According to HSE06 hybrid DFT, CsCu3SSe (space group P3m1) (remark: without LO-TO splitting) has an ω_max(Γ) of 396 cm-1.